With PBEsol ΔSCF on r2SCAN+rVV10 geometries, we obtain for a surface W atom (bonded to 10 W, and to Cl of the adsorbate; level with the adsorbate-free surface's top heavy atom; one of 3 alike) beside intact adsorbed SiHCl3 on pristine tungsten (110) substrate (surface concentration Γ = 0.88 nm⁻²) (remark: its lab check passed, but had no case like this; at best metastable, as a reacted form is lower) a W 4f7/2 binding energy (referenced to the Fermi level, calibrated to one measured line) of 31.23 eV and a ΔBE(W 4f7/2) vs. the substrate peak of -0.16 eV.